First-principles data

alpha-TeO2 (space group P41212), Cl on O's site by r²SCAN => minimum Cl–Te interatomic distance in charge state +1 2.49 Å, Cl dopant offset from the lattice site at q = +1 0.26 Å, minimum Cl–Te interatomic distance in charge state -1 2.55 Å, Cl dopant offset from the lattice site at q = -1 0.31 Å
2H-MoTe2 (space group P63/mmc), interstitial Cl by DD-RSH-CAM => minimum Cl–Te interatomic distance in charge state +1 2.31 Å, minimum Cl–Te interatomic distance in charge state -1 2.90 Å